First-principles data

compound & space group & system & method & remark & result \\
\hline
Zr2TiS4Se2 & Cm & neutral S vacancy (site 4 of 4), 36-atom cell, from the pure elements & DFT (LDA) & doubtful: it includes the strain energy of another functional's geometry & defect formation energy 3.00 eV \\
AlGa$_3$In$_3$As$_7$ & P1, triclinic & neutral As on the Ga site (AsGa) (site 2 of 3), vs. pure elements, 28 atoms/cell & hybrid DFT (HSE06) & doubtful: it includes the strain energy of another functional's geometry & defect formation energy 2.39 eV \\
MnNi$_3$La$_2$Si$_4$ & P-4m2, tetragonal & - & DFT (PBEsol) & - & atomic volume 15.9 Å^3/atom \\
CaZnSn & F-43m & neutral Ca-on-Sn antisite, 24-atom cell, from the pure elements & hybrid DFT (HSE06) & doubtful: it includes the strain energy of another functional's geometry & defect formation energy 3.01 eV \\
Ga$_5$VTi$_4$ & P4/mmm, tetragonal & - & DFT (PBEsol) & - & elastic constant C$_{33}$ 208.8 GPa; elastic constant C$_{44}$ 118.1 GPa; Hill-averaged Poisson ratio 0.263; speed of sound (longitudinal, polycrystalline) 5.987 km s⁻¹; polycrystalline shear wave velocity 3.396 km s⁻¹; Debye temperature from elastic constants 458.4 K \\
CrB-type PtNd & - & (100) surface, 5.8 Å thick layer & DFT (PBEsol) & - & density of states within about 0.2 eV of the Fermi energy 2.932 states/eV per atom; DOS spin polarization near E$_F$ 79.50 %; largest local magnetic moment (spin contribution) 3.331 μB \\
Sn$_6$Si$_5$C & Cm, monoclinic & - & PET-OMat-S (machine-learned potential) & - & bulk modulus B 59 GPa \\
Zr$_2$Hf$_3$S$_8$Te$_2$ & P-3m1, trigonal & neutral vacant S site (VS) (site 1 of 4), vs. pure elements, 45 atoms/cell & PET-OMat-S (machine-learned potential) & doubtful: it includes the strain energy of another functional's geometry & defect formation energy 3.15 eV \\